RPBE ΔSCF on r²SCAN+rVV10 geometries predicts that a Cl atom (bonded to Si of the surface) of reacted SiMe2Cl2 (split into C2H6ClSi (on Ni and Si) and Cl (on Si)) on bare NiSi(010), in the setting Pnma, whose b is the shortest axis (coverage 0.89 per nm²) (remark: its lab check passed, but had no case like this; the thin slab distorts; the surface is metastable, as it has a lower form; other products may be lower) has a Cl 2p3/2 core-level binding energy (CLBE, Fermi-level reference, aligned to one measured peak) of 198.78 eV. HSE06 predicts that Si on Y's site in cubic Y2O3 [Ia-3] (in its lowest form at each charge) (remark: the supercell may bias an open shell's anisotropy; not checked against measurements) has a minimum principal component of the elastic dipole tensor, charge state +2, Fermi level at the valence band maximum (positive for expansion) of -12.4 eV, an elastic dipole P_mid (intermediate eigenvalue, positive for outward expansion of the crystal), charge +2, EF = VBM of -7.9 eV and a maximum eigenvalue of the elastic dipole tensor Pij for q = +2 and EF = E_VBM (positive = expansive) of -5.7 eV. B2GP-PLYP-D3(BJ)//ωB97X-D3(BJ) predicts that the gas-phase DEA reaction PdOCl + e⁻ → PdCl⁻ + O (remark: not checked against measurements) has a thermodynamic threshold energy at 0 K of 0.24 eV. r²SCAN gives S incorporated on the O sublattice in monoclinic hafnium oxide (on the O site with 3 Hf neighbours at a mean 2.08 Å, net spin 0 μB at charge 0 and 1 μB at charge -1) (remark: one charge would lose its carrier to a band; from an extrapolated curve; such barriers missed their lab check, and real ones can be far lower) a classical electron trapping barrier from configuration-coordinate potential energy curves, defect charge 0 before capture of 0.17 eV and an activation barrier for capture of an electron at charge 0, Marcus model of 0.18 eV. RPBE predicts that the Si vacancy on Hf/Si-terminated CuAl2-type Hf2Si(211) (ideal cut, lowest-energy termination) (remark: not checked against measurements; this ideal face wouldn't be stable in equilibrium) has an effective formation energy at 300 °C relative to the stoichiometric bulk crystal of 0.94 eV. binary-encounter-Bethe (BEB) theory on Hartree-Fock orbitals with an ωB97M-V threshold gives gaseous Zr(OMe)2 (name: dimethoxozirconium) (remark: not checked against measurements; Hartree-Fock's electronic state may differ from DFT's; a ground state's spin is unsure; spin-contaminated) a total electron ionization cross section at 8 eV of 1.18 Å², a total electron ionization cross section at 10 eV of 2.18 Å², a total electron ionization cross section at 12 eV of 2.94 Å², a total electron ionization cross section at 15 eV of 4.42 Å², a total electron ionization cross section at 20 eV of 6.95 Å² and a total electron ionization cross section at 30 eV of 10.7 Å². PBEsol ΔSCF on r²SCAN+rVV10 geometries predicts that an N atom (bonded to C and N, and to Ru of the surface) of intact adsorbed 1,2,4-triazole on Ru(0001) slab with an ordered (2×2) overlayer of O adatoms in threefold hcp positions (¼ monolayer) (coverage 0.99 per nm²) (remark: its lab check passed, but had no case like this) has a N 1s core-level binding energy (CLBE, Fermi-level reference, aligned to one measured peak) of 400.16 eV. LAK on r²SCAN geometries gives an O atom (bonded to 4 In at 2.06 to 2.60 Å) in non-crystalline In₂O₃ (defect-free, quenched sample 4) (remark: such values missed their lab check; a learned potential made the glass) a ¹⁷O C_Q of -1.73 MHz. PBEsol (partly with r²SCAN force constants) + T-matrix and Boltzmann transport gives Se incorporated on the C sublattice in 4H-silicon carbide [P6₃mc, #186] (4H polytype, hexagonal (h) C site, charge +2, no free-carrier scattering, averaged over directions) (remark: the same calculation in r2SCAN missed its lab check on dopants that give free carriers; the defect's scattering is probably a little low; rough, as it's largely extrapolated to long waves) a phonon thermal conductivity at 300 K and a defect density of 1 × 10²¹ cm⁻³ of 63.8 W m⁻¹ K⁻¹. LDA gives the polar Pca2₁ phase of HfO₂ with 6.25 cat.% Sn ((111) film at +2% biaxial strain, one quasi-random Hf30Sn2O64 cell, single domain, axis 1 the long one and 3 along the polarization as counted from fluorite) (remark: not checked against measurements) an elastic stiffness coefficient c44 (Voigt notation) of 90 GPa, an elastic stiffness coefficient c55 (Voigt notation) of 75 GPa and an elastic stiffness coefficient c66 (Voigt notation) of 123 GPa. ωB97M-V/SMD//B3LYP-D4 gives the first reaction intermediate formed when the HF₂⁻ ion cleaves the Y-O bond of YF₂(H₂O)-OY(OH)₂(H₂O) (a model cluster for Y₂O₃) in aqueous solution (3 further explicit waters, etchant at 1 mol/L, a path on which the metal first binds the new group; at this point: with the bond whole and a new group other than water on the metal) a WBI(Y–O_leaving) of 0.41, a net atomic charge of the yttrium centre from intrinsic atomic orbitals of 1.46 e and an IAO-derived partial atomic charge on the O being displaced of -0.85 e. PBEsol + Boltzmann transport with a constant mean free path gives TiP-type HfAs (r2SCAN structure) (remark: the same calculation in r2SCAN missed its lab check) an apparent carrier concentration from the magnitude of the mean Hall coefficient at 295 K of 0.529 ×10²² cm⁻³ and a ratio of Hall mobility to mean free path (in nm) at 295 K of 4.11 cm2/V·s.